Computed values

At the optB88-vdW level, rhombohedral iridium sulfide Ir3S8 (R-3) shows a formation energy of -0.5 eV per atom.
According to RPA@r2SCAN, cubic ZrO2 (Fm-3m) has a formation energy of -3.7 eV per atom. Experiment gives ZrO2 (α, monoclinic, P21/c) a formation enthalpy of -263.04 kcal/mol (single crystal, 298.15 K).